First-principles data

r2SCAN+rVV10 predicts that an m-Hf0.5Zr0.5O2 (010) slab in vacuum (P21/c, 6 cation layers) (Hf and Zr in alternate planes, at -1.5% biaxial strain, bare) (remark: not checked against measurements) has an average bond length d_avg of O coordinated to 2 metal atoms at the surface with higher E_vac of 1.97 Å, a ⟨q_Bader⟩ of O bound to 2 cations at the higher-E_vac surface of -1.24 e, an average bond length d_avg of O coordinated to 4 metal atoms at the surface with higher E_vac of 2.21 Å and a ⟨q_Bader⟩ of O bound to 4 cations at the higher-E_vac surface of -1.37 e.
r2SCAN+rVV10 predicts that a free-standing (001) film of 6 cation layers cut from polar orthorhombic (Pca21) ZrO2 (polar axis c, with 1 × (O replaced by N on the positive face and H⁺ added on the negative face) per 27 Å² cell) (remark: not checked against measurements) has an average M–O_2c bond length on the negative polar face of 2.01 Å, a Bader charge averaged over O atoms bound to 2 cations on the face with negative polarization charge of -1.24 e, an average M–O_3c bond length on the negative polar face of 2.18 Å, a Bader charge averaged over O atoms bound to 3 cations on the face with negative polarization charge of -1.35 e, a mean bond distance to the cations for 2-coordinate OH on the negatively polarised face of 2.19 Å and a mean atoms-in-molecules (AIM) charge of OH shared by 2 cations on the negatively poled face of -0.68 e.
r2SCAN+rVV10 gives a vacuum-separated HfO2 (110) slab containing 8 cation planes and constructed from the tetragonal structure (space group P42/nmc) (indexed on a 3.6 × 3.6 × 5.2 Å cell, in-plane lattice relaxed, with areas as cut, bare) (remark: not checked against measurements) a mean d(M–O_2c) at the surface of 2.02 Å, a mean Bader charge of 2-coordinate oxygen at the surface of -1.26 e, a mean d(M–O_3c) at the surface of 2.10 Å, a mean Bader charge of 3-coordinate oxygen at the surface of -1.32 e, a mean d(M–O_4c) at the surface of 2.23 Å and a mean Bader charge of 4-coordinate oxygen at the surface of -1.33 e.